{"formula": "Ag7Pt", "sg": "Fm-3m", "case": "on the lattice of Rh7Pt", "xc": "DFT-r2SCAN", "dimensionless electron–phonon coupling λ_el-ph": 0.061, "mean free path of electrons at 300 K [nm]": 94.00}
{"formula": "In4TeSe2S", "sg": "Cm, No. 8", "case": "-1.5% biaxial strain in the (100) plane", "xc": "r²SCAN+D3(BJ)", "strain energy per atom [meV/atom]": 3.595, "avg. in-plane stress (+ = tension) [GPa]": -1.289}
{"formula": "MgCaO2", "sg": "R-3m, No. 166", "case": "-2.4% biaxial strain in the (0001) plane", "xc": "HSE06+BSE", "index of refraction n at a wavelength of 589 nm accounting for electron-hole attraction": 1.955}
{"formula": "GeSn3Te3Se", "sg": "Amm2, No. 38", "xc": "LAK", "remark": "doubtful: it includes the strain energy of another functional's geometry", "ΔE_f [eV per atom]": -0.13}
{"formula": "Sr2CuInO3S", "sg": "P4/nmm, No. 129", "case": "+0.8% biaxial strain in the (001) plane", "xc": "DFT-r2SCAN", "cell volume per atom [A^3/atom]": 16.4}
{"formula": "Cd2Mg2SeTe3", "sg": "R3m, No. 160", "xc": "DFT-r2SCAN", "unit-cell parameter a [angstrom]": 4.517, "unit-cell parameter c [angstrom]": 44.35, "ρ [g/cc]": 4.673, "⟨d_NN⟩ [angstrom]": 2.749}
{"formula": "Cd4SSe3", "sg": "Pmn2_1, No. 31", "case": "at 1.5 GPa", "xc": "DFT-r2SCAN", "remark": "without LO-TO splitting", "highest Γ-point phonon frequency [cm⁻¹]": 277}
{"formula": "K5CuSbAs", "sg": "R3m, No. 160", "xc": "DFT-HSE06", "calculated direct band gap [eV]": 1.427}
{"formula": "CdHgS2", "sg": "R3m, No. 160", "case": "at 1.5 GPa", "xc": "HISS", "calculated band gap E_g [eV]": 1.50}
{"formula": "Cs3K2AuSb2", "sg": "R-3m", "xc": "DFT-PBEsol", "remark": "doubtful", "hole conductivity effective mass (directional harmonic mean) [mₑ]": 0.928}
{"formula": "CdZn5S4Se2", "sg": "P3m1", "case": "at 0.5 GPa", "xc": "DFT-PBEsol", "lowest zone-centre optic mode frequency (negative when imaginary) [cm⁻¹]": 30.96, "average high-frequency dielectric constant": 6.570, "directionally averaged long-wavelength refractive index": 2.563}
{"formula": "Sc6Sn2C", "sg": "P-3m1, No. 164", "xc": "MACE-MPA-0 (machine-learned potential)", "cell volume per atom [A^3/atom]": 20.8}